Computed values

crystal & symmetry & method & V/N [Å³/atom] \\
\hline
Lu5YNiCu3 & P4mm & r²SCAN & 21.1 \\